{"compound": "amorphous In-Zn oxide (In:Zn = 2:1)", "system": "O atom (of a hydroxyl; neighbours In at 2.19 Å (which has 5 O), In at 2.28 Å (6 O), In at 2.32 Å (5 O); H at 0.978 Å; 0.98 Å from the defect) at interstitial H (charge -1; as a hydroxyl; nearest metals In at 2.4 Å, In at 2.7 Å, In at 2.7 Å, In at 3.3 Å and In at 3.4 Å)", "method": "HSE06 ΔSCF on r²SCAN geometries", "remark": "a learned potential made the glass; it may ionize in a larger cell; metals trap two of the electrons, and in HSE06 such forms are almost never as stable as charge +1; without the cell's charged background, about 0.2 eV higher per unit of positive charge", "O 1s core-level shift (CLS) from the mean O binding energy in the pristine film [eV]": 1.70}
{"compound": "Al2O3", "system": "recoiling Al atom, corundum structure, bonded to 6 O, 190-atom cell at 0 K, kicked about 3° off [000-1], 61° from pointing at a bonded neighbour, on a line that passes 0.2 Å from the Al atom 3.8 Å ahead, one trajectory after a recoil of 15.7 eV", "method": "RPBE on r²SCAN geometries", "remark": "not checked against measurements", "trajectory maximum of E_pot − E_pot(perfect crystal) [eV]": 11.08}
{"compound": "c-In2O3", "system": "complex of the O self-interstitial and substitutional Si on the In site (O_i–Si_In), charge +2, C1 symmetry, local vibrational mode: the 2nd highest of 5, mainly a stretch of O-Si", "method": "PBEsol at r²SCAN's lattice", "remark": "its lab check passed, but had no case like this", "harmonic wavenumber ν̃ [1/cm]": 702}
{"compound": "rutile SnO2", "space_group": "P42/mnm", "system": "F on O's site next to Ga on Sn's site, charge +1, spin 1/2, about Cs symmetry, nucleus: O with 1 Ga at 1.97 Å and 2 Sn at 2.09 to 2.10 Å, 2.77 Å from the atom with the most spin, mean of 2 alike", "method": "hybrid DFT (HSE06)", "smallest-magnitude principal value of the ¹⁷O hyperfine tensor [MHz]": 1.05, "intermediate-magnitude principal value of the ¹⁷O hyperfine tensor [MHz]": 1.21, "principal component of A(¹⁷O) with the largest absolute value [MHz]": -15.2, "core correction A1c to the ¹⁷O Fermi-contact hyperfine coupling [MHz]": 4.27}